Simulation summary

crystal & functional & remark & ES barrier for descent by exchange, E_saddle(step) − E_saddle(terrace) [eV] \\
\hline
a single Ru adatom at an A step (with a square microfacet), with Al in every third site of its edge, of Ru(0001) & DFT (PBEsol) & the same calculation in r2SCAN+rVV10 missed its lab check on barriers; the added element's arrangement is assumed & -0.054 \\